| Formula | Space group | System | Theory | Remark | Result |
|---|---|---|---|---|---|
| GdTa<sub>7</sub>O<sub>19</sub> | P-6c2, No. 188 | - | DFT-r2SCAN | without scattering by spins | r2SCAN-BTE orientationally averaged lattice thermal conductivity at 300 K in the isotopically pure limit 2.53 W m⁻¹ K⁻¹ |
| La<sub>4</sub>Rh<sub>2</sub>Br<sub>3</sub> | R-3m, No. 166 | temperature: 300 | r2SCAN+D4 | without scattering by electrons; metallic, and in good metals electrons carry most of the heat; the lattice part leaves out scattering by electrons, so may be too high | r2SCAN-BTE orientationally averaged lattice thermal conductivity at 300 K in the isotopically pure limit 1.66 W m⁻¹ K⁻¹ |
| LaNiCl | P-3m1 | temperature: 300 | r2SCAN+rVV10 | - | r2SCAN-BTE orientationally averaged lattice thermal conductivity at 300 K in the isotopically pure limit 3.06 W m⁻¹ K⁻¹; four-phonon scattering rate of heat-carrying phonons normalized to their total rate at 300 K (Boltzmann equation, r2SCAN functional) 5.0 %; phonon mean-free-path at a normalised accumulated thermal conductivity of 0.5 at 300 K (Peierls–Boltzmann equation, r²SCAN) 18.1 nm |
| InB<sub>3</sub>O<sub>6</sub> | Pca2<sub>1</sub>, No. 29 | temperature: 300 | DFT-r2SCAN | - | r2SCAN-BTE orientationally averaged lattice thermal conductivity at 300 K in the isotopically pure limit 5.49 W m⁻¹ K⁻¹; four-phonon scattering rate of heat-carrying phonons normalized to their total rate at 300 K (Boltzmann equation, r2SCAN functional) 4.1 %; phonon mean-free-path at a normalised accumulated thermal conductivity of 0.5 at 300 K (Peierls–Boltzmann equation, r²SCAN) 14.4 nm |
| Al<sub>4</sub>SiC<sub>4</sub> | Pnma, No. 62 | temperature: 300, grain: 20 | r2SCAN+rVV10 | - | r2SCAN-BTE orientationally averaged lattice thermal conductivity at 300 K in the isotopically pure limit 19.64 W m⁻¹ K⁻¹; four-phonon scattering rate of heat-carrying phonons normalized to their total rate at 300 K (Boltzmann equation, r2SCAN functional) 5.0 %; phonon mean-free-path at a normalised accumulated thermal conductivity of 0.5 at 300 K (Peierls–Boltzmann equation, r²SCAN) 66.6 nm |
| Ca<sub>2</sub>PbSiN<sub>4</sub> | I-42m, No. 121 | - | DFT-r2SCAN | without scattering by electrons | r2SCAN-BTE orientationally averaged lattice thermal conductivity at 300 K in the isotopically pure limit 10.78 W m⁻¹ K⁻¹ |